DFT results

crystal; symmetry; system; method; remark; substitution energy E_sub [eV]
AuLaO2; P63/mmc; Mg incorporated on the La sublattice (Mg_La), 1 in every 8 substituted; PET-OMat-S+D3(BJ) (machine-learned potential); -; 4.35
antiperovskite Ca3PbO; -; P incorporated on the O sublattice (P_O), 1 in every 7 substituted; SevenNet-l3i5+D3(BJ) (machine-learned potential); -; 4.80
NbW2Mo2C5; P3m1; Ti substituting for W (site 2 of 2), 1 in 8; PET-OMat-S (machine-learned potential); -; 0.02
Li2AgSb; Cmcm; Bi incorporated on the Sb sublattice (Bi_Sb), 1 in every 8 substituted; PET-OMat-S (machine-learned potential); -; 0.37
SnGe7; Amm2; Sb incorporated on the Sn sublattice (Sb_Sn), 1 in every 4 substituted; PBE; -; 0.33
Ga2AlSb3; I-4m2; Si substituting for Ga, under -1% of biaxial strain in the (001) plane, 1 in 10; PBEsol; doubtful; 1.07
Sc3BIn; R-3m; N incorporated on the B sublattice (N_B), 1 in every 7 substituted; MACE-MPA-0 (machine-learned potential); -; -3.60
CdI2-type MgBr2; P-3m1; Se incorporated on the Br sublattice (Se_Br), 1-in-18 doping, with -0.5% equibiaxial strain parallel to (0001); PBE+D3(BJ); -; 2.79
Nb4C2PS; P-6m2; N substituting for C, under +2.4% of biaxial strain in the (0001) plane, 1 in 8; r2SCAN; doubtful; -0.31
WMoSe4; P-6m2; Ta incorporated on the W sublattice (Ta_W), 1 in every 4 substituted; PET-OMat-S (machine-learned potential); doubtful: it includes the strain energy of another functional's geometry; -0.83
Hf2Zr2C3N; R-3m; Bi substituting for Hf, 1 in 8; PBEsol; -; 6.85
half-Heusler LiInSn; -; Pb incorporated on the In sublattice (Pb_In), 1 in every 8 substituted; PBE; -; 0.62
MoSi3C4; P3m1; Sb incorporated on the Si sublattice (Sb_Si) (site 3 of 3), 1 in every 12 substituted; PBEsol; -; 3.23
ZnAl2; P-3m1; Mg incorporated on the Zn sublattice (Mg_Zn), -3% (0001) biaxial strain ({111} of the parent cubic lattice), 1 out of 9 replaced; PBE; -; -0.03
ZnCdGeSiO6; R3; Al incorporated on the Cd sublattice (Al_Cd), 1 in every 4 substituted; PET-OMat-S (machine-learned potential); -; -2.30
Si2CGe; R3m; As incorporated on the C sublattice (As_C), 1 in every 7 substituted; PBEsol; doubtful; -0.66